Computed values

We ran LDA on ordered HfS₁.₂Te₀.₈ (P3m1) (remark: doubtful: the average over energy may be far from the value at the Fermi level itself, and can even change the other way) and found that its N(E) within ~0.4 eV of EF is 0.277 states/eV per atom.
When neutral interstitial Pt (Ptᵢ) in Mg₃Y₃PtCuAl (P3) (27-atom cell) is calculated with r2SCAN+rVV10, the N(E) within ~0.4 eV of EF is 0.615 states/eV per atom.
We ran r2SCAN on Zr substituting for Ta (Zr_Ta) (next to 4 Ge and 1 Si) in Ta₂V₂GeSi (P4mm) (1 in 8) and found that its N(E) within ~0.4 eV of EF is 0.493 states/eV per atom.
When a neutral vacancy on the vanadium sublattice (v_V) (14-fold site) in V₄Cr (R3̄m) (35-atom cell) is calculated with HSE06, the N(E) within ~0.4 eV of EF is 0.973 states/eV per atom.